Computed values

(010)-oriented 180° domain boundary in polar orthorhombic HfO2, space group Pca2_1, with the tetragonal pattern reversed and the polar layers shifted by half a cell, strained across the polar axis by 0% along a and -3% along b
functional: LDA on r2SCAN+rVV10 geometries
remark: not checked against measurements; a lower form on the path isn't counted
wall energy: 354 mJ/m²
barrier for the whole wall to move one step (with oxygen staying in its cation tetrahedron): 612.9 mJ/m²